Computed values

NbW2C2N (No. 38) was studied in PET-OMat-S (machine-learned potential), where its E_f equals -0.41 eV/atom.
Ca4Au (No. 221) was studied in MACE-MPA-0 (machine-learned potential), where its E_f equals -0.32 eV/atom.
Within PET-MAD-S 1.6+D3(BJ) (machine-learned potential), In2AsBi (No. 122) is found to have an E_f of -0.19 eV/atom.
Within DFT-LDA, ScIr2AuB2 (No. 65) (remark: doubtful: it includes the strain energy of another functional's geometry) is found to have an E_f of -0.36 eV/atom.
TaRhNi2 (No. 123) was studied in DFT (r2SCAN), where its E_f equals -0.44 eV/atom.
LiNbIrIn (F-43m) was studied in BLYP, where its E_f equals -0.43 eV/atom.
Within r²SCAN+D3(BJ), NaAgSe (No. 216) is found to have an E_f of -0.68 eV/atom.
Within DFT (PBEsol), SnPb3C2Ge2 (No. 25) is found to have an E_f of 0.92 eV/atom.